compound & space group & system & functional & remark & result \\
\hline
Si & Fd-3m & interstitial Zr at the Frank partial of vacancy type, Burgers vector 1/3⟨111⟩, line along ⟨110⟩, fault plane (111), core structure: 5/7 ring, with every atom fourfold, one defect per 15.4 Å of line & DFT (r2SCAN) & this method missed its lab check & binding energy to the dislocation (positive if they attract, Fermi level at mid-gap, charge 0 at the core and +1 in the bulk) 1.81 eV; binding energy to the dislocation (positive if they attract, charge +1) 1.59 eV; binding energy to the dislocation (positive if they attract, charge 0) 2.07 eV \\
SiC & F-43m & Be on Si's site at the C core of the Lomer edge dislocation, Burgers vector 1/2⟨110⟩, line along ⟨110⟩, glide plane (001), core structure: 5/7 ring, one defect per 12.3 Å of line & HSE06 on r2SCAN geometries & the same calculation in r2SCAN missed its lab check in Si; the crystal between the cell's cores is strongly sheared & binding energy to the dislocation (positive if they attract, Fermi level 0.34 eV above the valence band) 2.06 eV; binding energy to the dislocation (positive if they attract, Fermi level 2.18 eV above the valence band) 0.93 eV \\
InP (indium monophosphide) & F$\bar{4}$3m & H_i at the In core of the full 60° dislocation, Burgers vector 1/2⟨110⟩, line along ⟨110⟩, glide plane (111), core structure: glide set, with a 5/7 ring and a single period, one defect per 16.7 Å of line & dielectric-dependent r2SCAN hybrid on r2SCAN geometries & the same calculation in r2SCAN missed its lab check in Si; includes the potential of a charged line, which depends on the cell & binding energy to the dislocation (positive if they attract, charge +1) 0.54 eV \\
GaSb & F-43m & interstitial Be at the Sb core of the 90° Shockley partial, Burgers vector 1/6⟨112⟩, line along ⟨110⟩, glide plane (111), core structure: glide set, with the double-period reconstruction, one defect per 17.3 Å of line & HSE06 on r2SCAN geometries & the same calculation in r2SCAN missed its lab check in Si; the core shifts or is rebuilt, so it depends on the defects' spacing; includes the potential of a charged line, which depends on the cell; an electronic state is unsure & binding energy to the dislocation (positive if they attract, Fermi level at mid-gap, charge -2 at the core and 0 in the bulk) 1.18 eV \\
GaAs & F-43m & Mn on Ga's site at the Ga core of the perfect 60° dislocation, Burgers vector 1/2⟨110⟩, line along ⟨110⟩, glide plane (111), core structure: glide set, with a 5/7 ring and a single period, one defect per 16.0 Å of line & HSE06 on r2SCAN geometries & the same calculation in r2SCAN missed its lab check in Si; includes the potential of a charged line, which depends on the cell & binding energy to the dislocation (positive if they attract, charge -1) 0.64 eV \\
CdTe (cadmium(II) telluride) & F$\bar{4}$3m & Al_Cd substitutional defect at a 30° Shockley partial with Te core, Burgers vector 1/6⟨112⟩, line direction ⟨110⟩, glide plane (111), lowest-energy core found, one defect per 18.5 Å of line & HSE06 on r2SCAN geometries & the same calculation in r2SCAN missed its lab check in Si; includes the potential of a charged line, which depends on the cell & binding energy to the dislocation (positive if they attract, charge +1) 0.54 eV \\
GaP & F-43m & As on Ga's site at the P core of the 30° Shockley partial, Burgers vector 1/6⟨112⟩, line along ⟨110⟩, glide plane (111), core structure: glide set, with its core atoms paired along the line, one defect per 15.4 Å of line & DFT (r2SCAN) & this method missed its lab check in Si & binding energy to the dislocation (positive if they attract, Fermi level at mid-gap, charge 0 at the core and +1 in the bulk) 1.27 eV; binding energy to the dislocation (positive if they attract, charge 0) 1.21 eV \\
ZnO (zinc monoxide) & P6$_3$mc & substitutional Cd on the Zn site at a pure-edge threading dislocation (b = a), Burgers vector 1/3⟨11-20⟩, line along [0001], glide plane (1-100), core structure: 8 ring, one defect per 10.4 Å of line & DFT (r2SCAN) & this method missed its lab check in Si & binding energy to the dislocation (positive if they attract, Fermi level 0.18 eV above the valence band) 0.89 eV; binding energy to the dislocation (positive if they attract, Fermi level 1.19 eV above the valence band) 0.89 eV \\